First-principles data

formula; case; functional; remark; equilibrium charge state for EF = E_VBM of a-La₂O₃ [e]; thermodynamically stable charge state for EF at the a-La₂O₃ CBM [e]
near-interfacial V_O defect with one F atom added, a-La₂O₃ on a-SiO₂; at a depth of 3.1 Å in amorphous La₂O₃ from interface 1; HSE06; "one site in one model; shallow levels aren't counted"; 1; -1